Computed values

* In2PSb [R3m]: DFT-PBE (remark: doubtful: it includes the strain energy of another functional's geometry) energy of formation -0.10 eV/atom
* 2H-AgCoO2 [P63/mmc], (11-20) surface, 4.3 Å film: HSEsol electron affinity 4.31 eV
* yttrium dodecaboride (YB12) [Fm-3m, #225], (001) slab, film 11.2 angstroms in thickness: DFT (r2SCAN) (remark: doubtful: it includes the strain energy of another functional's geometry) surface energy 3.91 J/m2
* Ta2W2GeSi7 [Imm2, #44]: TPSS density of states within about 0.4 eV of the Fermi level 0.265 states/eV per atom